Simulation summary

* Sc2AlInN4 (space group Pmmm, No. 47): DFT (PBE) (remark: doubtful: it includes the strain energy of another functional's geometry) energy of mixing from Sc3InN4 and Al3InN4 in the Pmmm structure 38.65 meV/atom